Simulation summary

At the PBE level, Ag2ZnO2 (P21/c) (ε_biax = +1% in the (100) plane) shows an energy relative to the unstrained cell of 0.909 meV/atom and a mean in-plane stress, positive in tension of 1.040 GPa.
In experiments on InP (F-43m), the band gap is 1.35 eV (300 K). According to GW (G₀W₀@PBE), zinc-blende InP has a calculated band gap of 0.95 eV.
At the GFN1-xTB (tight binding) level, GeSi2N4 (Pm) ([010] axis strained uniaxially by +1%) shows a calculated smallest direct gap of 4.176 eV.
According to LDA, TiIrO3 (R3) has a density of states within about 0.2 eV of the Fermi level of 0.960 states/eV per atom and a largest spin moment on one atom of 0.000 μB.
According to PBE, La2ScInO6 (P21/c) (applied [010]–[001] shear of +1.12%) has an electron effective mass of 0.59 m_e.
At the vdW-DF-cx level, MgGeN2 (R3m) (ε_biax = +1.5% in the (0001) plane) shows a volume of 12.7 Å³/atom.
According to PET-OMat-S (machine-learned potential), TiMoAlC (P-3m1) (ε_biax = +2% in the (0001) plane) has a lowest optical phonon at the zone centre (negative if imaginary) of 87.83 cm⁻¹.
At the LDA level, WTiC2 (R-3m) shows a formation energy of -0.53 eV/atom.
In the lab, PbSnO3 (phase not stated) at ambient pressure shows a density of 8.1 g/cm³. At the PBEsol level, cubic perovskite PbSnO3 (Pm-3m) (pressurized to 6 GPa) shows a lattice constant a of 4.029 Å, a density of 9.491 g/cm³, a mean distance to the nearest neighbour of 2.182 Å, a shortest distance from Sn to its first shell of neighbours of 2.015 Å, a longest distance from Sn to its first shell of neighbours of 2.015 Å and a change in volume of -3.336 %.
According to HSE06@PBE, PbZrO3 (P4mm) (ε_biax = -0.75% in the (001) plane) has a calculated band gap of 3.21 eV.
At the PET-MAD-S 1.6 (machine-learned potential) level, Zn2SSe (R-3m) shows a lowest optical phonon at the zone centre (negative if imaginary) of -71.03 cm⁻¹.
According to vdW-DF-cx, ZrNi2 (Fd-3m) has a density of states within about 0.2 eV of the Fermi level of 1.020 states/eV per atom.
According to PBEsol, RbCl (Fm-3m) (using the RbBr cell parameters) has a mean distance to the nearest neighbour of 3.423 Å and a mean distance from the Cl site to its 6 nearest neighbours of 3.423 Å.
Measurements on unstrained GaAs0.5Sb0.5 (alloy, F-43m) find a band gap of 0.81 eV. At the LAK level, CuPt-type GaAs0.5Sb0.5 ([0001] axis strained uniaxially by -3%) shows a calculated band gap of 0.15 eV.
According to PBE, Ni3Cu3Sn2 (Pm) ([100] axis strained uniaxially by -2%) has a lattice constant a of 4.467 Å, a lattice constant b of 4.357 Å, a lattice constant c of 5.606 Å, a density of 9.195 g/cm³, a mean distance to the nearest neighbour of 2.571 Å and a shortest distance from Cu to its first shell of neighbours of 2.541 Å.
At the RPBE level, NiCu (Pmmn) shows a magnetic moment of 0.19 μB/atom.